When the Σ7 (321)[-111] symmetric tilt grain boundary in bcc Nb is calculated with DFT-r2SCAN, the r_max of interstitial sites (site centre to nearest nucleus) is 2.04 Å.

We ran DFT-r2SCAN on (20-23)/(20-23) symmetric tilt interface with common [1-210] axis between two grains of hcp Re and found that its r_max of interstitial sites (site centre to nearest nucleus) is 2.01 Å.

We ran DFT-r2SCAN on the [010] symmetric tilt grain boundary with (107) boundary plane in C11b MoSi2 and found that its r_max of interstitial sites (site centre to nearest nucleus) is 2.11 Å.

When the Σ21 (4-21)[11-2] symmetric tilt grain boundary in bcc Mo is calculated with DFT-r2SCAN, the r_max of interstitial sites (site centre to nearest nucleus) is 2.22 Å.